First-principles data

When a substitutional Nb impurity at the Cu site (NbCu) in copper(I) tetracyanoborate (space group P4̄3m) (on 1 of 4 sublattice sites) is calculated with rMS-RPBEl (remark: doubtful: it includes the strain energy of another functional's geometry), the substitution energy is 1.2 eV.
We ran DFT-r2SCAN on a substitutional Cr impurity at the Sn site (CrSn) in ordered chalcopyrite zinc tin phosphide (on 1 of 8 sublattice sites) and found that its substitution energy is 0.7 eV.
When a substitutional Au impurity at the Ni site (AuNi) in RhNiP (space group P4/nmm) (on 1 of 8 sublattice sites) is calculated with DFT-PBEsol, the substitution energy is 3.0 eV.
When a substitutional Pt impurity at the Ni site (PtNi) in RhNi₂Zn₃ (space group P4/mmm) (on 1 of 8 sublattice sites) is calculated with DFT-PBEsol, the substitution energy is -0.5 eV.
When a substitutional As impurity at the Pd site (AsPd) (site 2 of 2) in D024 TiPd₃ (space group P6₃/mmc) (on 1 of 36 sublattice sites) is calculated with DFT-r2SCAN, the substitution energy is 1.4 eV.
When a substitutional S impurity at the O site (SO) (next to 2 Ge and 1 Sn) in SnGeO₄ (space group Cmmm) (on 1 of 16 sublattice sites) is calculated with r²SCAN+D3(BJ) (remark: doubtful: it includes the strain energy of another functional's geometry), the substitution energy is 4.1 eV.
We ran DFT-r2SCAN on a substitutional Nb impurity at the vanadium site (Nb_{V}) in Zr₂V₃Cr (space group R3̄m) (on 1 of 12 sublattice sites) and found that its substitution energy is 0.1 eV.
When a substitutional N impurity at the C site (NC) (next to 1 Si and 3 W) in NbWSi₂C₄ (space group P3m1) (on 1 of 16 sublattice sites) is calculated with DFT-PBEsol, the substitution energy is -1.8 eV.
We ran DFT-HSE06 on Zn substituting for Si in HfNi2Si2 (space group I4/mmm) (1 in 10) (remark: doubtful: it includes the strain energy of another functional's geometry) and found that its substitution energy is 1.9 eV.
We ran DFT-PBEsol on Sn substituting for As in UAsSb (space group P4/nmm) (1 in 8) and found that its substitution energy is 2.0 eV.
We ran DFT-PBEsol on a substitutional Hg impurity at the Al site (HgAl) in In₅AlP₄As₂ (space group Pm) (on 1 of 4 sublattice sites) and found that its substitution energy is 1.8 eV.
We ran DFT-r2SCAN on a substitutional Cl impurity at the F site (ClF) (next to 2 Cd) in Rb₂MgCdF₆ (space group P4/mmm) (on 1 of 18 sublattice sites) and found that its substitution energy is 2.6 eV.
When a substitutional Au impurity at the Pd site (AuPd) (site 2 of 2) in Pd₂NiAg₃Sn₂ (space group Pm) (on 1 of 8 sublattice sites) is calculated with DFT-HSE06, the substitution energy is 0.7 eV.
We ran rVV10 on a substitutional Zr impurity at the Bi site (ZrBi) (site 2 of 2) in Bi₃Se₄ (space group R3̄m) (on 1 of 12 sublattice sites) and found that its substitution energy is -1.4 eV.
We ran DFT-r2SCAN on Re substituting for In in In2Si2O7 (space group Fd-3m) (1 in 8) and found that its substitution energy is 3.6 eV.
We ran MACE-MPA-0 (machine-learned potential) on a substitutional vanadium impurity at the Mn site (next to 4 Co and 4 Mn) in Mn₂CoAl (space group F4̄3m) (on 1 of 16 sublattice sites) and found that its substitution energy is -0.5 eV.
When Au substituting for Ag in TaCo4Ag (space group F-43m) (1 in 4) is calculated with DFT-PBEsol, the substitution energy is -0.6 eV.
When a substitutional La impurity at the Sr site (LaSr) (14-fold site) in Sr₅Al₆ (space group P6̄m2) (on 1 of 20 sublattice sites) is calculated with DFT-PBEsol, the substitution energy is -0.6 eV.
We ran DFT-r2SCAN on Sn substituting for Mg in Ba2MgGa7 (space group P-4m2) (1 in 4) and found that its substitution energy is -0.1 eV.
We ran DFT (LDA) on a substitutional Mg impurity at the In site (MgIn) (next to 3 P and 1 Sb) in In₂GaP₂Sb (space group Cm) (on 1 of 12 sublattice sites) (remark: doubtful: it includes the strain energy of another functional's geometry) and found that its substitution energy is -0.4 eV.
When a substitutional Sb impurity at the Si site (SbSi) in monoclinic Cu₂SiS₃ (on 1 of 6 sublattice sites) is calculated with DFT-PBEsol, the substitution energy is 2.0 eV.
We ran DFT (LDA) on a substitutional Sb impurity at the Ge site (SbGe) in TiIrGe (space group P6̄m2) (on 1 of 12 sublattice sites) (remark: doubtful: it includes the strain energy of another functional's geometry) and found that its substitution energy is 1.0 eV.
We ran r²SCAN+D3(BJ) on a substitutional As impurity at the Se site (AsSe) in tetradymite-type Sb₂SeTe₂ (space group R3̄m) (on 1 of 13 sublattice sites) and found that its substitution energy is 1.0 eV.
When a substitutional As impurity at the O site (AsO) in ZnAlNO (space group Pmc2₁) (on 1 of 8 sublattice sites) is calculated with AM05 (remark: doubtful: it includes the strain energy of another functional's geometry), the substitution energy is 7.1 eV.
We ran vdW-DF-cx on a substitutional Ge impurity at the P site (GeP) in TaPO₅ (space group P4/nmm) (on 1 of 8 sublattice sites) (remark: doubtful: it includes the strain energy of another functional's geometry) and found that its substitution energy is 4.5 eV.
When a substitutional Se impurity at the O site (SeO) (4-fold site) in calcium metagermanate perovskite (space group Pnma) (on 1 of 24 sublattice sites) is calculated with DFT-r2SCAN, the substitution energy is 6.4 eV.
When Hg substituting for Al in delafossite AgAlO2 (space group R-3m) (1 in 7) is calculated with r²SCAN+D4, the substitution energy is 9.8 eV.
When a substitutional As impurity at the Sn site (AsSn) (site 2 of 2) in SnSi₃ (space group P3m1) (on 1 of 8 sublattice sites) is calculated with DFT-HSE06, the substitution energy is 0.2 eV.
We ran DFT-PBEsol on Os substituting for Ru (site 2 of 2) in Mg3RuO6 (space group R-3) (1 in 4) and found that its substitution energy is -1.5 eV.
We ran DFT-r2SCAN on a substitutional Zr impurity at the Ti site (ZrTi) (3-fold site) in Ti₂Mo₂S₇Te (space group P3m1) (on 1 of 8 sublattice sites) (remark: doubtful: it includes the strain energy of another functional's geometry) and found that its substitution energy is -0.1 eV.
When a substitutional Pd impurity at the Ni site (PdNi) in Nb₂PtNi (space group P4/mmm) (on 1 of 8 sublattice sites) is calculated with DFT-HSE06, the substitution energy is -0.5 eV.
When Sb substituting for S in RhSnS (space group P-1) (1 in 12) is calculated with DFT-HSE06 (remark: doubtful: it includes the strain energy of another functional's geometry), the substitution energy is 1.1 eV.